Simulation summary

formula & symmetry & case & theory & remark & result \\
\hline
Ti(N(CH$_3$)$_2$)Cl$_2$/Al$_3$Ti(110) (Al-terminated) & - & - & RPBE//rev-vdW-DF2 & the same calculation in rev-vdW-DF2 missed its lab check & ΔE$_f$ (vs. Ti(s), CH$_4$(g), NH$_3$(g), HCl(g), H$_2$(g)) -1.36 eV \\
interstitial H near the interface of SiO2 on Si(110) & - & 1.5 Å into the Si from interface 1, bonded to 2 Si at charge +1, bonded to 1 Si at charge -1, Fermi level at the VBM of Si, against H2 molecules & HISS & one site in one model; its depth differs with its charge; not checked against measurements & formation energy for a defect charge of -1 2.73 eV \\
adsorbed cyclo[C(CHCH$_2$)CCCHCH] on the Si-terminated NiSi$_2$(111) surface & - & - & RPBE//rev-vdW-DF2 & the same calculation in rev-vdW-DF2 missed its lab check & formation energy relative to CH$_4$(g) and H$_2$(g) 10.30 eV \\
Ta & Im-3m, #229 & neutral vacancy & RPBE on r2SCAN geometries & not checked against measurements & defect formation energy, ΔE$_f$ 2.95 eV \\
one excess H2O in molecular or dissociated (2 OH) form in a-InGaZnO (In/Ga/Zn = 3/1/1) & - & at a site beside a void where it rests at charge 0 as two hydroxyls, with O bonded to In at 2.18 Å, In at 2.25 Å, In at 2.27 Å, and O bonded to In at 2.20 Å, In at 2.21 Å, Fermi level at the conduction band minimum, against water vapour & r²SCAN & a learned potential made the glass; not checked against measurements, and a related check on crystals missed; without dispersion; one site in one model & energy of formation for charge state 0 -1.56 eV \\
an interstitial O2 molecule in amorphous In-Ga-Zn oxide (In:Ga:Zn = 4:1:1) & - & at a site beside a void where it rests at charge 0 as a triplet O2 molecule, with O bonded to no metal, and O bonded to In at 2.48 Å, Fermi level at the conduction band minimum, against O2 gas & HISS & a learned potential made the glass; not checked against measurements, and a related check on crystals missed; without dispersion; one site in one model & energy of formation for charge state 0 1.49 eV \\
NH on Al/Ni-terminated NiAl(110) with 10.7 preadsorbed O atoms/nm² & - & slab cell with a surface area of 0.94 nm² & rev-vdW-DF2 & this method missed its lab check on clean surfaces; the surface itself rearranges; the layer rearranges into a higher form than its reference, and a lower one may exist & formation energy relative to NH$_3$(g) and H$_2$(g) -0.17 eV; shift in adsorption energy vs. the clean surface (positive if weaker) 0.15 eV \\
CH2CHC adsorbed on Ru(10-11) & - & - & RPBE//rev-vdW-DF2 & the same calculation in rev-vdW-DF2 missed its lab check & formation energy relative to CH$_4$(g) and H$_2$(g) 3.07 eV \\
NH$_2$NH on NH-precovered Rh(111) (4.0 NH/nm²) & - & slab cell with a surface area of 1.01 nm² & optB88-vdW//rev-vdW-DF2 & the same calculation in rev-vdW-DF2 missed its lab check on clean surfaces & formation energy relative to NH$_3$(g) and H$_2$(g) 0.96 eV; shift in adsorption energy vs. the clean surface (positive if weaker) 0.49 eV \\
a Si vacancy near the interface of Si3N4 on Si(001) & - & 5.5 Å into the Si from interface 2, at a site bonded to 4 Si, Fermi level at the VBM of Si, against Si & r²SCAN & one site in one model; not checked against measurements & formation energy for a defect charge of 0 2.55 eV; formation energy for a defect charge of -1 3.33 eV; formation energy for a defect charge of -2 4.38 eV \\
CH$_3$C(C)CH* on Al/Co-terminated CoAl(110) & - & - & rev-vdW-DF2 & this method missed its lab check & formation energy relative to CH$_4$(g) and H$_2$(g) 4.07 eV \\
S vacancy near the a-HfO$_2$/monolayer-MoS$_2$ interface & - & 1.5 Å into the monolayer MoS2 from interface 2, at a site bonded to 3 Mo, Fermi level at the VBM of monolayer MoS2, against orthorhombic S8 & HSE06+D3(BJ) & one site in one model; not checked against measurements & formation energy for a defect charge of +1 3.35 eV; formation energy for a defect charge of 0 3.53 eV; formation energy for a defect charge of -2 6.97 eV \\
cyclo[CH(SiCl)CHCHCHCH] adsorbate on Ni-terminated Ni$_2$Si(100) in the δ phase (setting with b < a < c) & - & - & r2SCAN+rVV10//rev-vdW-DF2 & the same calculation in rev-vdW-DF2 missed its lab check; some starts fell apart, so it may be short-lived & reaction energy of formation from gaseous HCl, SiH$_4$, CH$_4$ and H$_2$ 3.02 eV \\
SiN on Si-terminated MnP-type RhSi(011), axes b < a < c & - & - & optB88-vdW//rev-vdW-DF2 & the same calculation in rev-vdW-DF2 missed its lab check & ΔE$_f$ (vs. NH$_3$(g), SiH$_4$(g), H$_2$(g)) 0.18 eV \\
vacant O site in low-density amorphous InGaZnO$_4$ (mass density 5.24 g/cm³) & - & site-averaged, Fermi level at the conduction band minimum (n-type limit), ½O$_2$ reference & HSE & a learned potential made the glass; not checked against measurements & energy of formation for charge state +2 3.86 eV; energy of formation for charge state 0 3.44 eV \\
COOH adsorbed on the Co (0001) facet & - & - & r2SCAN+rVV10//rev-vdW-DF2 & the same calculation in rev-vdW-DF2 missed its lab check & ΔE$_f$ (vs. H$_2$O(g), CH$_4$(g), H$_2$(g)) 1.58 eV \\